{"compound": "Zn₂CdS₂Se", "space_group": "Imm2, #44", "system": "neutral Cd_{Zn} (next to 4 S), cell size N_atoms = 30", "method": "GGA-PBEsol", "mean outward shift of the defect site's first shell of neighbours [Å]": 0.166, "largest shift of a host atom [Å]": 0.178}
{"compound": "CdS", "space_group": "R3m, #160", "system": "Au_{Cd}, -0.75% biaxial strain in the (111) plane, 1/16 doping", "method": "GGA-PBEsol", "lattice constant a [Å]": 4.094, "lattice constant c [Å]": 10.09, "mean distance from the doped site to its 4 nearest neighbours [Å]": 2.451, "change in volume per atom [%]": -0.491}
{"compound": "ZnBeSTe", "space_group": "Cm, #8", "system": "(0 1 0) slab, 7.7-Å-thick slab", "method": "GGA-PBEsol", "ionization energy [eV]": 5.7}
{"compound": "Ba₂SeS", "space_group": "P4/mmm, #123", "method": "PBEsol+D3", "volume [Å³/atom]": 33}
{"compound": "Zr₇Sr₂O₁₆", "space_group": "R-3, #148", "system": "neutral Hᵢ, cell size N_atoms = 25", "method": "GGA-PBEsol", "net spin moment of the cell [μB]": 1.001, "largest spin moment on one atom [μB]": 0.118}
{"compound": "ZnLiP", "space_group": "F-43m, #216", "method": "LDA", "birefringence (extraordinary less ordinary index)": 0.000}
{"compound": "ZrGe₂SiO₈", "space_group": "Cmmm, #65", "system": "(0 1 0) slab, 9.6-Å-thick slab", "method": "GGA-PBE", "ionization energy [eV]": 6.8}
{"compound": "TiW2", "space_group": "Fmmm", "system": "(001) surface, 6.7 Å film", "method": "EAM (force field)", "surface energy [J/m2]": 2.8}